Simulation summary

| Formula | Symmetry | System | Method | VBM depth below vacuum [eV] |
|---|---|---|---|---|
| AlLiPH(11$\bar{2}$0) surface | P3m1 | - | r2SCAN+rVV10 | 5.4 |
| BaLi$_2$O$_2$(103) surface | I4/mcm | - | r2SCAN meta-GGA | 3.4 |
| Cd$_2$SbCl$_7$(0001) surface | R$\bar{3}$m | - | r2SCAN+rVV10 | 8.1 |
| NaB2O2N | Fmm2 | (100) surface | r2SCAN+rVV10 | 4.9 |